Co3FeTa2 (space group R-3m, no. 166) by r2SCAN + spin-orbit coupling => Ta orbital moment for magnetization along the c axis -0.026 μ_B
VMnRuGa (space group P4mm) by r2SCAN + spin-orbit coupling => Mn orbital moment for magnetization along the c axis 0.013 μ_B, Ru orbital moment for magnetization along the c axis 0.032 μ_B, Ga orbital moment for magnetization along the c axis -0.003 μ_B, Mn orbital moment for magnetization along the a axis 0.023 μ_B